Relaxed structures from a DFT study of the gas-phase oxidative addition CoCl2 + HI → CoHCl2I

They can include metastable forms and fragments. Learned potentials proposed many of the starting structures.

A free molecule (2 Cl, 1 Co, 1 H and 1 I atoms, doublet), relaxed in ωB97X-D3(BJ):
5
pbc="F F F"
Co 0.067 -0.239 0.192
Cl 1.354 0.37 -1.436
Cl -0.85 -1.252 1.771
H -0.522 -1.244 -0.682
I -0.05 2.364 0.156

A free molecule (2 Cl, 1 Co, 1 H and 1 I atoms, quartet), relaxed in ωB97X-D3(BJ):
5
pbc="F F F"
Co -0.089 0.162 -0.158
Cl 0.172 2.122 -0.842
Cl -0.557 -1.884 0.378
H -1.162 0.1 -1.141
I 1.637 -0.501 1.763
